Sc0.6Zr0.4O1.7 on a SiGe substrate | r²SCAN with hybrid band edges (remark: a learned potential made the glass; this method failed its lab check) | electron barrier from SiGe into Sc0.6Zr0.4O1.7 1.908 eV | hole barrier from SiGe into Sc0.6Zr0.4O1.7 2.847 eV
Ni2Si on GaAs(110) | r²SCAN with HSE06 band edges (remark: this method failed a lab check: a barrier's change between two contacts on one III–V crystal; this method failed a lab check: a barrier's change between two nitrides or other such compounds on Si or Ge) | n-type SBH 0.57 eV | p-type SBH 0.65 eV